LuSbBr₃ (P-3), Sn on the Sb site by the study of a defect (r²SCAN+rVV10, against HSE06's band edges) → defect's formation energy in mid-gap, under the growth that favours it 0.58 eV
HgZn₃Te₄ (I-42m), H in an interstitial position by the study of a defect (r²SCAN, against HSE06's band edges) → defect's formation energy in mid-gap, under the growth that favours it 1.81 eV